First-principles data

6H-CdI2 (space group P3m1), at 300 K by r²SCAN+rVV10 → median vg of heat-carrying phonons along the direction of lowest κ 1.1 km s⁻¹, median τph (heat carriers, lowest-κ direction) 34 ps